Simulation summary

At the PET-OMat-S (machine-learned potential) level, the neutral P self-interstitial (P_i) in K2P3 (Fmmm) (P-rich environment, 30 atoms per supercell) shows an E_f of 0.77 eV.

At the GGA-PBEsol level, a neutral Pt vacancy (V_Pt) (site 2 of 4) in Mg2Pt9Ga (P4/mmm) (24-atom simulation cell, with respect to the elemental phases) shows an E_f of 1.63 eV.

According to MACE-MPA-0 (machine-learned potential), a neutral Ti vacancy (V_Ti) (site 2 of 2) in Ti4Nb3N7 (C2/m) (42-atom simulation cell, with respect to the elemental phases) has an E_f of 2.93 eV.

According to DFT-LDA, a neutral S vacancy (V_S) (next to 2 Sn and 1 W) in a sheet of TaW2SnS8 (36-atom simulation cell, with respect to the elemental phases) (remark: doubtful: it includes the strain energy of another functional's geometry) has an E_f of 1.07 eV.

According to DFT-LDA, a neutral In-on-Mg antisite defect (In_Mg) in MgInBi (F-43m) (24-atom simulation cell, with respect to the elemental phases) (remark: doubtful: it includes the strain energy of another functional's geometry) has an E_f of 0.59 eV.

According to HSE, a neutral Zn-on-Bi antisite defect (Zn_Bi) in Pd6ZnBi (P4/mmm) (32-atom simulation cell, with respect to the elemental phases) (remark: doubtful: it includes the strain energy of another functional's geometry) has an E_f of 0.44 eV.

At the GGA-PBEsol level, a neutral N vacancy (next to 4 Ga) in Ga5AlN6 (C222) (24-atom cell, from the pure elements) shows an E_f of 3.57 eV.

At the HSE level, the neutral Cd self-interstitial (Cd_i) in CdZn7S6Te2 (Cm) (32-atom simulation cell, with respect to the elemental phases) (remark: doubtful: it includes the strain energy of another functional's geometry) shows an E_f of 3.42 eV.

According to SevenNet-l3i5 (machine-learned potential), a neutral Cr vacancy (V_Cr) in CrAsSe (Pca2_1) (24-atom simulation cell, with respect to the elemental phases) has an E_f of 1.82 eV.

According to r²SCAN, a neutral As-on-Cu antisite in CaCuAs (I41md) (30-atom cell, from the pure elements) has an E_f of 0.45 eV.

At the OFR2 level, a neutral Hf vacancy (V_Hf) (16-fold site) in Hf3Pd2Al7 (C2/m) (36-atom simulation cell, with respect to the elemental phases) (remark: doubtful: it includes the strain energy of another functional's geometry) shows an E_f of 3.37 eV.

According to PET-OMat-S+D3(BJ) (machine-learned potential), a neutral Cd vacancy (V_Cd) (site 3 of 3) in ordered CdS0.6Se0.4 (C2) (30-atom simulation cell, with respect to the elemental phases) has an E_f of 3.82 eV.